{"compound": "MgCd3Te3S", "space_group": "Cm", "method": "B1WC", "calculated energy gap [eV]": 1.8}
{"compound": "Ga2 N1 P1", "space_group": "R3m", "system": "-2% strain applied along the [1-100] axis", "method": "PBEsol", "remark": "doubtful", "electron-phonon coupling strength λ": 0.138, "electron MFP at 300 K [nm]": 28.55}